Calculated properties

r2SCAN on r2SCAN+rVV10 geometries gives reacted NH (turned into NH2 (with H from the slab, on O)) on a-SiO2 functionalized with OH at 4.1 groups/nm² (adsorption density 0.69 nm⁻²) (remark: one small patch, and a learned potential made the glass; the surface is metastable, as it has a lower form; other products may be lower) an adsorbate-induced vacuum level shift relative to the adsorbate-free surface of -0.03 eV.
r2SCAN+rVV10 gives polar orthorhombic (Pca21) HfO2 with Ba on 3.12% of the cation sites and compensating vacancies on 1.56% of the O sites ((111) film at -3% biaxial strain, one quasi-random Hf31BaO63 cell, lowest unconstrained path found for polarization reversal in 32 formula units) an average volume per cation in the transition-state structure of 32.30 Å3 and a theoretical E_gap (at the transition state) of 4.40 eV.
r2SCAN+rVV10//rev-vdW-DF2 predicts that the surface reaction SiCl3CH3* → SiCl2CH3* + Cl* on the Si-terminated MnP-type RhSi(011) surface (axes b < a < c) (remark: not checked against measurements) has an energy of reaction with all species adsorbed separately of -1.16 eV.
PBEsol ΔSCF on r2SCAN+rVV10 geometries gives a C atom (in CHO2; bonded to H and 2 O) of reacted HCOOH (split into CHO2 (on Mg) and H (on O)) on clean MgO(100) (adsorption density 0.71 nm⁻²) (remark: other products may be lower; less sure, as electrons probably drifted into a level that the hole pulls down) a C 1s binding energy (referenced to the vacuum level of the adsorbate-free surface, calibrated to one measured line) of 292.70 eV.
r2SCAN+rVV10//rev-vdW-DF2 predicts that the reaction HCl* + O* → OH* + Cl* on Al-terminated γ-TiAl(110) (remark: the same calculation in rev-vdW-DF2 missed its lab check; the slab's lower magnetic state isn't used) has an Ea relative to separately adsorbed reactants of 0.06 eV.
HSE06 ΔSCF on r2SCAN+rVV10 geometries gives a Zn atom (bonded to 2 C, and to O and Al of the surface) of intact adsorbed ZnEt2 on Al2O3(0001) (α phase, clean surface) (adsorption density 0.73 nm⁻²) (remark: its lab check passed, but had no case like this; its calibration, in a metal, may not carry over; at best metastable, as a reacted form is lower) a Zn 2p3/2 binding energy (referenced to the vacuum level of the adsorbate-free surface, calibrated to one measured line) of 1027.79 eV.
ωB97M-V//ωB97X-D3(BJ) gives the ionizing collision of an electron with a free SO2Cl molecule producing SOCl + O⁺ + 2e (remark: not checked against measurements) a minimum energy thermochemically required for the reaction at 0 K of 17.35 eV.
RPBE//rev-vdW-DF2 predicts that the reaction CH2NH2* → CH2NH* + H* on N/Ti-terminated TiN(100) (remark: not checked against measurements) has an energy of reaction with all species adsorbed separately of 0.64 eV.
HSE06 on r2SCAN geometries gives an H atom (of a hydroxyl; nearest O at 0.975 and 2.25 Å; its O has Ga at 1.85 Å (which has 4 O), Zn at 1.99 Å (4 O)) at an O vacancy holding two H (charge +2; as one H on metal and a hydroxyl; the missing O was bonded to 1 In, 1 Ga and 2 Zn; nearest metals Ga at 1.8 Å, In at 2.1 Å, Zn at 2.4 Å, Zn at 2.5 Å and In at 3.5 Å) in InGaZnO4 quenched into the amorphous state at 270 K ps⁻¹ (remark: such values missed their lab check, which had only other elements; a learned potential made the glass) a NQCC C_Q for ²H of 0.268 MHz and an electric field gradient asymmetry parameter of 0.03.
transition-state theory on rev-vdW-DF2//r2SCAN+rVV10 gives chlorotrimethylsilane adsorbed on amorphous HfO2 with 6.7 OH per nm² (1.19 nm² cell, gas at 10 Pa) (remark: not checked against measurements; one patch of a glass that a learned potential made) a log10 of the equilibrium fractional coverage by the intact molecule at 250 °C, ignoring reactions of -6.1.
ωB97M-V//ωB97X-D3(BJ) predicts that the gas-phase dissociation WCl3Br⁺ → WCl2Br⁺ + Cl (remark: not checked against measurements; a ground state's spin is unsure) has a dissociation energy (T = 0 K) of 3.85 eV.
transition-state theory on RPBE//r2SCAN+rVV10 predicts that the reaction H* + H* → H2(g) (recombinative desorption) at an adatom and the nearest rest atom (N-H and Ga-H) on GaN (0001) growth surface, 2×2, with N adatoms and H surface coverage (1.05 nm² surface cell) (remark: r2SCAN+rVV10 missed its lab check on barriers) has a log₁₀ of the first-order rate constant for barrier crossing at 700 °C, in s⁻¹ of -0.9, a log₁₀ of the first-order rate constant for barrier crossing at 900 °C, in s⁻¹ of 1.6 and a log₁₀ of the first-order rate constant for barrier crossing at 1100 °C, in s⁻¹ of 3.3.
rev-vdW-DF2 predicts that Si3H8* on the Si-terminated hexagonal MoSi2(10-11) surface (remark: this method missed its lab check) has an adsorption energy E_ads (negative = bound) of -0.52 eV and a formation energy with SiH4(g) and H2(g) as reference states of -0.36 eV.
PBEsol on r2SCAN geometries gives dissolved Ru in NiSi [Pnma] (rich limits set by the pure elements or spontaneous vacancies, ignoring other compounds) (remark: not checked against measurements) a Ni-rich equilibrium activation enthalpy of interstitial diffusion, with its most stable site as the zero of energy of 3.65 eV and a Si-rich equilibrium activation enthalpy of interstitial diffusion, with its most stable site as the zero of energy of 4.83 eV.
CCSD(T)//ωB97X-D3(BJ) predicts that the gas-phase dissociative ionization e⁻ + SiF(OMe) → SiF + OCH3⁺ (rearranged) + 2 e⁻ (remark: not checked against measurements) has a minimum energy thermochemically required for the reaction at 0 K of 12.17 eV.
harmonic transition-state theory on r2SCAN+rVV10//rev-vdW-DF2 gives the reaction cyclo[CH(SiI)CHCHCHCH]* → cyclo[CH(Si)CHCHCHCH]* + I* on Si-terminated TiSi(210) (axes b < c < a) (remark: the same calculation in rev-vdW-DF2 missed its lab check on barriers) a log10(kf/s⁻¹) at 200 °C of 3.1, a log10(kf/s⁻¹) at 300 °C of 4.6, a log10(kf/s⁻¹) at 400 °C of 5.7 and a log10(k_rev/s⁻¹) at 300 °C, per site at unit coverages of 6.5.
DFT (r2SCAN) gives an As atom occupying a Si lattice site in 4H-silicon carbide [P63mc, No. 186] (4H, q = +1, Si site (4 × C at 1.88–1.89 Å)) a ⟨q_Bader⟩ over 4 C atoms at 1.9 Å from the defect centre of -2.24 e, a ⟨q_Bader⟩ over 11 Si atoms at 3.1 Å from the defect centre of 2.74 e and a net atomic charge from Bader analysis for one C atom 3.1 Å from the center of the defect of -2.73 e.
B3LYP-D4/C-PCM with no outer waters gives aqueous [Mn(C2H3O2)(H2O)4]⁺ (distorted octahedral, sextet, ligand bound by 2 carboxyl O; ligand, in any protonation state: acetate) a harmonic frequency of the highest-energy normal mode of 3831 cm^-1.
ωB97M-V/SMD//B3LYP-D4 predicts that the aqueous cleavage of the Si-O bond of SiF3-OSi(OH)3 (a cluster model of SiO2) by water (helped by H2SO4) (3 further explicit waters, etchant at 1 mol/L, its parts already together, associative path) (remark: this method missed its lab check) has a ΔE_elec of the reactant complex vs. separated reactants of -50.5 kJ/mol, a ΔE_elec of the first intermediate (adduct) vs. separated reactants of -50.1 kJ/mol, a ΔE(TS2, 2 H transfers) relative to separated reactants of -22.4 kJ/mol, a relative electronic energy of the second intermediate (adduct, separated reactants set to zero) of -45.1 kJ/mol, a third-step (H transfer) transition-state electronic energy relative to the reactants at infinite separation of -19.8 kJ/mol and a relative electronic energy of intermediate 3 (adduct, separated reactants as zero) of -25.2 kJ/mol.
r2SCAN-D4//ωB97X-D3(BJ) gives the gas-phase dissociative ionization e⁻ + GeMe2(vinyl) → GeMe2⁺ + C2H3 + 2 e⁻ (remark: not checked against measurements) a minimum energy thermochemically required for the reaction at 0 K of 10.20 eV.
rev-vdW-DF2 gives CH2NC* dissociation into CH2* and CN* on Cu(111) a length of the breaking N-C bond in the transition state of 1.98 Å, an imaginary frequency of the transition state (magnitude, rigid slab) of 405 cm^-1, a net Bader charge of the adsorbate at the transition state of -0.74 e and a ZPE(TS) − ZPE(reactant state) of -0.09 eV.
ωB97M-V//ωB97X-D3(BJ) gives the gas-phase dissociation GaHEt2⁺ → GaHEt⁺ + C2H5 (remark: not checked against measurements) a dissociation energy (T = 0 K) of 0.97 eV.
DFT (r2SCAN) predicts that cation-codoped polar orthorhombic ZrO2 containing Y (9.38% of cation sites) and V (9.38% of cation sites) (zero external stress, random alloy modelled by one Zr26Y3V3O64 SQS) (remark: the polar phase is strongly distorted) has an average clamped static dielectric constant of 36.6, an εa at fixed strain (static, long axis) of 26.5, a static dielectric constant along b at fixed strain of 36.1 and a low-frequency dielectric constant along [001], the polar axis, at constant strain of 47.2.
DFT (r2SCAN) gives 90° Shockley partial dislocation with an Cu interstitial in silicon (Si) [Fd-3m, No. 227] (Burgers vector 1/6⟨112⟩, line along ⟨110⟩, glide plane (111), core structure: glide set, with the single-period reconstruction, one defect per 15.4 Å of line) (remark: this method missed its lab check; the clean core has a lower form, which was corrected for) a binding energy to the dislocation in charge state +1 (positive = attractive) of 0.43 eV, a binding energy to the dislocation in charge state 0 (positive = attractive) of 0.75 eV and a binding energy to the dislocation in charge state -1 (positive = attractive) of 0.99 eV.